{"compound": "GeBi2Se2Te2", "system": "isolated sheet, +2% in-plane uniaxial strain perpendicular to the shortest lattice vector", "method": "PET-OMAD-S (machine-learned potential)", "energy relative to the unstrained cell [meV/atom]": 1.499, "uniaxial stress, positive in tension [N/m]": 1.101}